NF₃/m-HfO₂(-111) adsorption system, fluorinated surface with 18.3 fluorine atoms/nm², coverage 0.76 per nm², intact by r2SCAN+rVV10 (remark: the surface is metastable, as it has a lower form) -> net Bader charge on the adsorbate 0.01 e, vacuum level shift on adsorption -0.12 eV
zinc telluride (F-43m), slip by 1/6[11-2] on the (111) plane, in the glide set, with 2×10²⁰ free holes per cm³ by PBEsol on r2SCAN geometries (remark: not checked against measurements) -> unstable stacking fault energy (relaxed only along the normal) 621 mJ/m², fault energy after the whole slip (relaxed only along the normal) 20.9 mJ/m²
gas-phase dissociation InMe2(NHMe)⁻ → InMe(NHMe)⁻ + CH3 by ωB97M-V//ωB97X-D3(BJ) (remark: not checked against measurements) -> dissociation energy at 0 K 1.43 eV
amorphous In-Ga-Zn-O (In:Ga:Zn = 1:3:2), O atom (bonded to 1 In, 1 Ga and 2 Zn; 3.70 Å from the defect) at interstitial H (charge -1; as a hydroxyl; nearest metals Zn at 2.5 Å, In at 2.7 Å, Ga at 2.8 Å, In at 2.8 Å and In at 3.0 Å) by r2SCAN (remark: such values missed their lab check; a learned potential made the glass; metals trap two of the electrons, and in HSE06 such forms are almost never as stable as charge +1; includes a lasting rearrangement of the glass) -> quadrupole coupling C_Q of ¹⁷O -3.41 MHz, field-gradient asymmetry η 0.88
low-density amorphous InGaZnO₄ (5.53 g/cm³), O atom (neighbours In at 2.10 Å (which has 5 O), In at 2.17 Å (5 O), In at 2.26 Å (6 O), In at 2.35 Å (6 O); 2.31 Å from the defect) at an O vacancy (charge +2; the missing O was bonded to 2 In and 2 Ga; nearest metals In at 2.3 Å, Ga at 2.5 Å, In at 2.6 Å, Ga at 3.0 Å and Ga at 3.3 Å) by LAK ΔSCF on r2SCAN geometries (remark: not checked against measurements; a learned potential made the glass; without the cell's charged background, about 0.2 eV higher per unit of positive charge) -> core-level O 1s binding-energy shift (relative to its element's mean in the defect-free film) 0.34 eV
clean TiN(100) slab, O atom (bonded to C, and to Ti of the surface; one of 2 alike) of intact adsorbed CO2, coverage 0.86 per nm² by PBEsol ΔSCF on r2SCAN+rVV10 geometries (remark: its lab check passed, but had no case like this) -> core-level O 1s binding energy (from the Fermi level, calibrated to one measured line) 531.45 eV
lanthanum- and fluorine-doped tetragonal ZrO₂ (space group P42/nmc) with La on 6.25% of the cation sites and F on 3.12% of the anion sites, stress-free, one quasi-random Zr30La2O62F2 cell by r2SCAN+rVV10 (remark: not checked against measurements) -> mean optical permittivity 5.00
clean RuAl(110) slab, surface Ru atom (bonded to 6 Al and 4 Ru, and to Si and Cl of the adsorbate; 0.2 Å above the adsorbate-free surface's top heavy atom; one of 2 alike) beside reacted SiMe2Cl2 (split into C2H6Si (on Ru) and 2 × Cl (on Al and Ru)), coverage 1.00 per nm² by r2SCAN on r2SCAN+rVV10 geometries (remark: other products may be lower) -> Bader charge of Ru (ground state) -1.59 e, Bader charge of Ru (with the core hole, counting its charge) -1.46 e
Q³ α-cristobalite SiO₂(101) surface (4.9 SiOH nm⁻²), band of the Si-O stretch of OH bonded to Si (the lower in wavenumber of 2 such; one mode per cell) at the reacting site after the step O-SiH2I* + H2O → O-SiH2(OH)* + HI (earlier: SiH2I2 binds at O-H and loses I as HI), 1.6 nm² cell by PBEsol (remark: such values missed their lab check in r2SCAN+rVV10; the product may have lower forms) -> harmonic wavenumber 842 cm-1
water-induced Si–Si bond scission in the Si(OH)₃-SiH₃ cluster model of silicon in aqueous solution, 4 further explicit waters, in pure water, associative path by r2SCAN-D4/SMD//B3LYP-D4 (remark: this method missed its lab check) -> Gibbs energy of the reactant complex relative to the separated reactants (25 °C) 6.4 kJ/mol, Gibbs energy of the intermediate relative to the separated reactants (adduct, 25 °C) 51.4 kJ/mol, Gibbs energy of the second transition state relative to the separated reactants (Si-Si breaks and 2 H transfers, 25 °C) 84.2 kJ/mol, Gibbs energy of the product complex relative to the separated reactants (25 °C) -96.6 kJ/mol
otherwise hydrogen-covered 4H-SiC(0001), reaction SiCl3CH3(g) → SiCl2CH3* + Cl* (dissociative adsorption) at two neighbouring top atoms (bare Si and bare Si), 0.98 nm² cell by rev-vdW-DF2//r2SCAN+rVV10 (remark: not checked against measurements; a structure isn't fully relaxed; its electronic state is in doubt) -> adsorption energy before reaction (negative if bound) -0.33 eV
H₂* → 2 H* on Al/Sc-terminated Al₃Sc(111) by rev-vdW-DF2 (remark: DFT didn't follow the whole path) -> H-H distance in the transition state (breaking bond) 1.01 Å, magnitude of the transition state's imaginary frequency (rigid slab) 865 cm-1, net Bader charge on the adsorbate in the transition state -0.62 e, zero-point correction to the forward barrier -0.09 eV